DFT results

Calculations on SnOF2 in Pca21 with r²SCAN+rVV10 yield a minimum tin–fluorine bond distance d_min of 1.89 angstrom and a minimum tin–oxygen bond distance d_min of 2.07 angstrom.
Calculations on Al3Mn8Hf in P3m1 with r2SCAN meta-GGA yield a NN Mn–Mn separation of 2.41 angstrom, a minimum manganese–aluminum bond distance d_min of 2.81 angstrom, a minimum hafnium–aluminum bond distance d_min of 2.85 angstrom and a NN Al–Al separation of 2.90 angstrom.
With r2SCAN meta-GGA, we obtain for PrNiB4 in I4/mmm a NN B–B separation of 1.74 angstrom, a minimum nickel–boron bond distance d_min of 2.11 angstrom and a minimum praseodymium–boron bond distance d_min of 2.84 angstrom.
With r²SCAN+rVV10, we obtain for Np2ScCs3Te6 in C2/m a minimum scandium–tellurium bond distance d_min of 2.99 angstrom, a minimum neptunium–tellurium bond distance d_min of 3.17 angstrom and a minimum cesium–tellurium bond distance d_min of 3.74 angstrom.
With r2SCAN meta-GGA, we obtain for SrLaIn2 in P4/mmm a minimum lanthanum–indium bond distance d_min of 3.47 angstrom and a minimum strontium–indium bond distance d_min of 3.47 angstrom.
Calculations on Sn2Au3Sb2 in C2/m with r²SCAN+rVV10 yield a minimum gold–antimony bond distance d_min of 2.71 angstrom and a minimum gold–tin bond distance d_min of 2.77 angstrom.
With r2SCAN meta-GGA, we obtain for Sn3NiY2 in Cm a minimum nickel–tin bond distance d_min of 2.51 angstrom and a minimum yttrium–tin bond distance d_min of 3.06 angstrom.
With r2SCAN meta-GGA, we obtain for Pt5Ni7 in C2/m a NN Ni–Ni separation of 2.53 angstrom and a minimum nickel–platinum bond distance d_min of 2.54 angstrom.